Calculated properties

Task: estimate the PBE0-D3(BJ) on r²SCAN+rVV10 geometries result for the reaction Al-N + H2O → Al-OH + H-N of one molecule with one Al-N bond in Al₃O₃N (amorphous) (at one 1.82 Å bond picked as typical, with the attacked Al bonded to 2 O and 2 N, and the leaving N to 4 Al at angles of 106°, 115° and 127° to the bond) (remark: barely checked against measurements; a learned potential made the glass; other bonds change too; probably about 0.2 eV too low, to judge by coupled cluster on molecules; the search is unsure in glasses with a metal; includes the molecule's move from another atom, where it may react more easily; the attacked bond doesn't fully break).
Answer: reaction barrier measured from the molecule's most stable state beside the bond 1.51 eV

Q: What does HISS give for oxygen vacancy in amorphous gallium–zinc oxide (Ga:Zn atomic ratio 2:1) (Fermi level at the conduction band minimum, against ½O2) (remark: a learned potential made the glass; not checked against measurements)?
A: The σ(E_f) over sites, q = +2 is 0.75 eV and the σ(E_f) over sites, q = 0 is 0.39 eV.

Q: What does rev-vdW-DF2 give for the V-for-W substitution in freestanding monolayer 2H-WTe₂?
A: The q at E_F = E_VBM + E_g/2 is -1 e.

Task: estimate the a collision-limit estimate on PBE0-D3(BJ) result for the gas-phase reaction CrI2 → CrI + I (remark: not checked against measurements).
Answer: log10(k∞,max/s⁻¹) at 200 °C -10.1, log10(k∞,max/s⁻¹) at 300 °C -5.6 and log10(k∞,max/s⁻¹) at 400 °C -2.5

Q: What does ωB97M-V//r²SCAN+rVV10 with a CCSD(T) cluster correction give for the reaction O-H* + SiH3(NiPr2) → O-SiH3* + HNiPr2 (first ligand exchange) on hydroxylated α-cristobalite SiO₂(101) with 4.9 single silanols per nm² (1.63 nm² cell) (remark: r2SCAN+rVV10 missed its lab check on barriers)?
A: The activation barrier from the adsorbed state is 0.36 eV, the E_TS relative to separated reactants is -0.46 eV, the barrier for the back reaction of the adsorbed products is 0.78 eV and the overall activation energy, largest rise from any state to a later one, with desorption included is 0.46 eV.

Task: estimate the scalar-relativistic r²SCAN result for the H–Y pair (neutral atoms, isolated) (lowest electronic state found).
Answer: ε_HOMO(R = 0.05 Å) -3.26 eV, ε_HOMO(R = 0.07 Å) -3.25 eV, ε_HOMO(R = 0.1 Å) -3.22 eV, ε_HOMO(R = 0.125 Å) -3.18 eV, ε_HOMO(R = 0.15 Å) -3.16 eV and ε_HOMO(R = 0.2 Å) -3.15 eV

Q: What does RPBE-D3//r²SCAN+rVV10 give for iPrOH adsorbed on hydroxylated monoclinic ZrO2(-111), with 4.5 bridging OH per nm² (coverage 0.75 per nm², intact) (remark: not checked against measurements; a bond of the surface opens)?
A: The adsorption energy (negative if bound) is -1.16 eV.

Task: estimate the r2SCAN result for an O atom (bonded to 1 In and 3 Zn; 3.11 Å from the defect) at an O vacancy holding one H (charge +1; as H on metal; the missing O was bonded to 2 In and 2 Zn; nearest metals Zn at 2.0 Å, In at 2.3 Å, Zn at 2.4 Å, In at 2.5 Å and Zn at 2.9 Å) in amorphous phase of In-Ga-Zn-O with 5:1:6 cation stoichiometry (remark: not checked against measurements; a learned potential made the glass; without the cell's charged background, about 0.2 eV higher per unit of positive charge; with the core hole its sign may differ).
Answer: initial-state O 1s binding energy relative to the average for oxygen in the defect-free film 0.44 eV and ΔE_B(O 1s, initial state) with respect to the same site in the defect-free cell 0.12 eV